Simulation summary

Task: estimate the TASK result for near-interface oxygen vacancy in a-La$_2$O$_3$/a-SiO$_2$ (at a depth of 0.3 Å in amorphous SiO$_2$ from interface 1, with 2 La and 1 Si nearest neighbors) (remark: one site in one model; not converged with the cell's size; the same calculation in HSE06 missed its lab check).
Answer: E(+2/0) − E$_V$, with E$_V$ of amorphous La$_2$O$_3$ 2.12 eV